Computed values

crystal	space group	system	theory	remark	result
PdSi	No. 62	added Si atom, on a Pd site, having kicked out the Pd atom	r2SCAN + dilute-defect thermodynamics	not checked against measurements	effective defect formation energy in the stoichiometric compound at low temperature 2.50 eV
a single F adatom on monolayer MoTe2	-	-	transition-state theory on HSE06//r2SCAN+rVV10 with r2SCAN+rVV10's prefactor	the same calculation in r2SCAN+rVV10 missed its lab check on barriers	Γ_hop per path in the easiest direction at 25 °C 2.4e+07 s⁻¹; Γ_hop per path in the easiest direction at 100 °C 3.1e+08 s⁻¹; Γ_hop per path in the easiest direction at 250 °C 5.7e+09 s⁻¹; Γ_hop per path in the easiest direction at 400 °C 2.8e+10 s⁻¹
bare AlN(10-10)	-	band of the symmetric C-H stretch of CH3 bonded to N (6 modes per cell) at the reacting site after the step Hf(NMe2)4 → Hf(NMe2)3* + NMe2*, 0.9 nm² cell	r2SCAN+rVV10	the product may have lower forms	mean bond distance of the stretching bonds 1.101 angstrom; longitudinal interatomic force constant (Cartesian IFC) of the bond 27.4 eV/Å²
diamond (C)	-	pair made of a substitutional N atom and a substitutional Mg atom, charge 0, spin 1/2, about Cs symmetry, nucleus: C with 4 C at 1.49 to 1.56 Å and 1 Mg at 2.53 Å, 1.49 Å from the atom with the most spin, mean of 2 alike	HSE	-	smallest-magnitude principal value of the ¹³C hyperfine tensor -13.1 MHz; ¹³C hyperfine tensor eigenvalue with the second-largest absolute value -18.7 MHz; ¹³C hyperfine tensor eigenvalue with the largest absolute value -20.5 MHz; core polarisation term of the ¹³C isotropic HFCC 0.24 MHz
InAs	F-43m	in biaxial tension in (110), equal strains in the plane, free along its normal	r²SCAN	-	ε_⊥ at biaxial strain ε_∥ = 12% -5.0 %; ε_⊥ at biaxial strain ε_∥ = 14% -5.4 %; ε_⊥ at biaxial strain ε_∥ = 16% -5.8 %; ε_⊥ at biaxial strain ε_∥ = 18% -6.2 %; ε_⊥ at biaxial strain ε_∥ = 20% -6.6 %; ε_⊥ at biaxial strain ε_∥ = 22% -7.1 %
amorphous Ga-Zn oxide (Ga:Zn = 1:1)	-	Zn atom (bonded to 4 O; 3.02 Å from the defect) at interstitial H (charge +1; as a hydroxyl; nearest metals Zn at 2.4 Å, Zn at 2.5 Å, Zn at 2.5 Å, Ga at 3.0 Å and Zn at 3.0 Å)	HSE06 on r2SCAN geometries	such values missed their lab check; a learned potential made the glass	nuclear quadrupole coupling constant C_Q of ⁶⁷Zn 23.4 MHz
zinc-blende SiGe	F-43m	Ga on Si's site next to a vacancy of Si, an ordered alloy, charge 0, spin 1/2, about C1 symmetry, nucleus: Ga with 4 Ge at 2.42 to 2.56 Å, part of the defect, 4.38 Å from the atom with the most spin	r2SCAN on HSE06 geometries	rough, as it's sensitive to the k-mesh; the isotropic part lacks core polarization; in a test radical the isotropic part was over 25% off the all-electron value	isotropic hyperfine parameter a(⁶⁹Ga) -6.99 MHz; dipolar hyperfine coupling T(⁶⁹Ga) (A∥ = A_iso + 2T) 2.34 MHz
GaP	-	Pt at the Ga position, charge +1, spin 1, about Cs symmetry, nucleus: P with 1 Pt at 2.34 Å and 3 Ga at 2.38 to 2.39 Å, 2.34 Å from the atom with the most spin	DD-PBE0 on HSE06 geometries	the ground state is unsure	spin density integrated over the atom's Voronoi cell 0.264 electrons
uncovered (110) surface of SnO2 with the rutile structure	-	ordered monolayer of the phosphonic acid C7H9O3P (R-PO(OH)2 → RPO3H* + H*, R = benzyl, H* on a surface anion), coverage 3.11 molecules nm⁻², 2 per surface cell	BEEF-vdW on rev-vdW-DF2 geometries	not checked against measurements; sensitive to the slab's thickness; a proton has passed between the heads, so the equation gives their average form	per-molecule reaction energy ΔE_r (from the uncoated surface and gaseous reactant, ΔE_r < 0 favorable) -2.94 eV
Si(100)-(2×1) slab fully Cl-capped at the dimers, one Cl per dimer atom	-	etch step (*Ge)(*Si)(*SiCl)SiCl + Cl(g) → (*Ge)(*SiCl)SiCl2 + *Si• (Cl• breaking the Si-Si back bond; Ge in place of one of the site's Si neighbours), cell area 1.18 nm²	HSE06-D3(BJ)//r2SCAN+rVV10 with a CCSD(T) cluster correction	not checked against measurements; without the halogen atom's spin-orbit coupling	E_ads of the reactant prior to reaction (more negative = stronger binding) -0.07 eV; reaction energy relative to the separated reactants -1.18 eV
gas-phase reaction WF4I2 + HI → WF3I3 + HF	-	-	ωB97M-V//ωB97X-D3(BJ)	-	Eckart transmission coefficient for the highest-energy transition state at 100 °C 1.8; Eckart transmission coefficient for the highest-energy transition state at 200 °C 1.4; Eckart transmission coefficient for the highest-energy transition state at 300 °C 1.3; Eckart transmission coefficient for the highest-energy transition state at 400 °C 1.2
α-cristobalite SiO2(101) slab with single (Q3) silanols at a coverage of 4.9 nm⁻²	-	Y atom (in C12H14Y; bonded to 10 C, and to 2 O of the surface) of the adsorbed product of the step O-H* + Y(MeCp)3 → O-Y(MeCp)2* + MeCpH, coverage 0.61 × 10¹⁴ cm⁻²	PBEsol ΔSCF on r2SCAN+rVV10 geometries	not checked against measurements; the product may have lower forms; less sure for a transition metal in a compound	core-level Y 3d5/2 binding-energy shift (relative to Y bonded to 15 C in gaseous Y(MeCp)3) -0.18 eV
interstitial oxygen near the interface between amorphous HfO2 and the underlying amorphous InGaZn4O7	-	0.1 Å deep into amorphous InGaZn4O7 (interface 2), Q = +2 bonded to 2 O, Q = -2 bonded to 1 Ga + 1 Hf + 1 Zn	TASK	one site in one model; the same calculation in HSE06 missed its lab check	E_t − E_v (+1/0), a-InGaZn4O7 1.11 eV
WSi2	I4/mmm	Nb on W's site	optB86b-vdW on r2SCAN geometries	not checked against measurements; may not be converged with the cell's size	solution energy of Nb relative to bulk Nb and bulk W -0.52 eV
a-GaZnO (Ga:Zn = 5:1)	-	O atom (bonded to 2 Ga and 2 Zn; to 2 Ga and 1 Zn without the defect; 2.62 Å from the defect) at an O vacancy holding two H (charge 0; as two H on metals; the missing O was bonded to 3 Ga; nearest metals Ga at 1.7 Å, Ga at 1.9 Å, Ga at 2.1 Å, Zn at 2.9 Å and Ga at 3.0 Å)	LAK on r2SCAN geometries	such values missed their lab check; a learned potential made the glass	NQCC C_Q for ¹⁷O 2.13 MHz
amorphous InGaZnO4 with 6.9 OH per nm²	-	reaction O-H* + InEt3 → O-InEt2* + C2H6 (first ligand exchange), 1.16 nm² cell	HSE06-D3(BJ)//r2SCAN+rVV10	not checked against measurements; one patch of a glass that a learned potential made	E(pre-reaction complex) − E(surface) − E(gas-phase reactant) -1.57 eV; E(separated products) − E(separated reactants) -2.35 eV; ΔE_rxn (separated reactants → separated products, best site found) -2.44 eV; reaction energy ΔE from non-interacting reactants to adsorbed products, desorption not included -2.70 eV; energy required to desorb the gaseous product 0.35 eV
the reaction Mo(PF3)6* → Mo(PF3)5* + PF3* on Mo(110) precovered with 3.4 I per nm²	-	1.75 nm² cell	harmonic transition-state theory on r2SCAN+rVV10//rev-vdW-DF2	the same calculation in rev-vdW-DF2 missed its lab check on clean surfaces' barriers; an adsorbed state may be short-lived; the barrier may be too high, as the path starts above the reactants' lowest state; only an estimate, as no saddle converged	log₁₀(k_−1/s⁻¹), reverse step, per site with θ = 1 for each reacting adsorbate, T = 300 °C -24.3
the aqueous cleavage of the Zn-O bond of Zn(OH)(H2O)2-OZn(OH)(H2O)2 (a cluster model of an oxide of In, Ga, Zn or Sn, such as IGZO or ITO) by HF2⁻	-	3 further explicit waters, etchant at 1 mol/L, a path on which the metal first binds the new group	PBE0-D3(BJ)/SMD//B3LYP-D4	this method missed its lab check; includes the metal's uptake of water; the metal may hold too few waters; forms with a further bridge, which can be much lower, were left out	Gibbs free energy of the first intermediate (bond intact, new non-water ligand on the metal) relative to the separated reactants at 25 °C -37.6 kJ/mol; ΔG‡(TS2) with respect to the separated reactants for Zn–F bond formation at 25 °C -3.4 kJ/mol; second-intermediate free energy referenced to the free reactants (bond not yet broken, entering group other than water bonded to the metal, 25 °C) -35.3 kJ/mol; Gibbs energy of the third transition state relative to the separated reactants (Zn-O forms and Zn-O breaks, 25 °C) 15.5 kJ/mol
In-Ga-Zn oxide (amorphous, 2:1:3 metal atomic ratio)	-	O atom (bonded to 2 In and 1 Ga at 1.87 to 2.15 Å), melt-quench model no. 5, without defects	r2SCAN with semicore states	such values missed their lab check; a learned potential made the glass	NQCC C_Q for ¹⁷O 4.44 MHz
freestanding Hf0.5Zr0.5O2 membrane with (010) faces and 6 cation layers, derived from the polar oIII polymorph (Pca2_1)	-	c-axis polar, Hf and Zr planes alternating, 2×1 supercell, no adsorbates, 2 La replacing Hf plus 1 O vacancy per 53 Å² cell, dopants in the mid-film layers	r2SCAN+rVV10	not checked against measurements; the doped film is only metastable; the k-mesh can miss a band edge	surface ionization potential on the side where the vacuum level lies higher 8.08 eV; lower of the two faces' vacuum levels minus the valence band edge energy 7.41 eV; EA (higher-vacuum-level surface) 4.84 eV; E_EA on the low-vacuum-level side of the slab 4.16 eV; calculated E_gap (counting any surface states) 3.2 eV
reaction TiCl4(g) + 11/6 (CH3)2NNH2(g) → TiN(s) + 11/6 CH3NCH2(g) + 1/6 N2(g) + 4 HCl(g) + 1/2 NH3(g)	-	-	r2SCAN+rVV10//rev-vdW-DF2	this method missed its lab check, putting depositions too far uphill	reaction energy without zero-point or thermal corrections 1.83 eV; reaction free energy ΔG(T = 200 °C, p_i = 1 bar for each gas) -1.18 eV; reaction free energy ΔG(T = 300 °C, p_i = 1 bar for each gas) -1.69 eV; reaction free energy ΔG(T = 400 °C, p_i = 1 bar for each gas) -2.20 eV
a-InZnO (In:Zn = 1:5)	-	O atom (bonded to 4 Zn; 3.24 Å from the defect) at interstitial H (charge -1; as H on metal; nearest metals Zn at 1.7 Å, Zn at 1.8 Å, Zn at 2.2 Å, Zn at 2.7 Å and Zn at 2.7 Å)	LAK on r2SCAN geometries	such values missed their lab check; a learned potential made the glass; usually not the lowest form at this charge	NQCC C_Q for ¹⁷O -1.60 MHz
adsorbed atomic N on Si-terminated NbSi2(10-12) precovered with 3.9 × 10¹⁴ Cl atoms/cm²	-	A = 1.53 nm²	optB88-vdW//rev-vdW-DF2	the same calculation in rev-vdW-DF2 missed its lab check on clean surfaces	formation energy ΔE_f with respect to gaseous NH3 and H2 -0.62 eV
wurtzite GaN	P63mc	Ge on Ga's site next to Li on Ga's site, net spin 1 μB at charge 0 and 0 μB at charge -1	r2SCAN + one-dimensional multiphonon theory with HSE06 coupling	other routes probably dominate; such values missed their lab check badly, and real capture can be far faster	direct non-radiative multiphonon capture cross-section for electrons at room temperature, defect initially in charge state 0 6.7e-24 cm²